Simulation summary

rev-vdW-DF2 run on TiW2 in Fmmm finished: density of states within about 0.2 eV of the Fermi level = 1.000 states/eV per atom, mean Fermi velocity = 4.572 10⁵ m/s
GGA-PBE run on Ni4GeSi3 in R3, -1% biaxial strain in the (0001) plane finished: strain normal to the (0001) plane = 1.130 %
EAM (force field) run on CoNi2Al in R3m (remark: doubtful: it relaxed to a cell whose proportions differ from the given one's by over 8%) finished: shear modulus (Hill average) = 45.40 GPa, Young's modulus (Hill average) = 120.6 GPa, elastic constant C11 = 198.2 GPa, elastic constant C12 = 88.45 GPa, elastic constant C13 = 68.91 GPa, elastic constant C33 = 205.8 GPa
DFT-LDA run on CaTiNP in R3m finished: density of states within about 0.2 eV of the Fermi level = 0.259 states/eV per atom, mean Fermi velocity = 5.011 10⁵ m/s